DFT results

Calculations on AlK₃O₃ (space group #12) with r²SCAN yield a modulus of rigidity (G) of 17 GPa and a Young's modulus E of 46 GPa.